Compound & Space group & Functional & Remark & Theoretical band gap [eV] \\
\hline
Nd2(CN2)NCl & Cmmm & DFT-HSE06 & 4f levels left out & 2.6 \\
BiGa2S4 & P4/nnc & G0W0 with spin-orbit coupling & - & 2.8 \\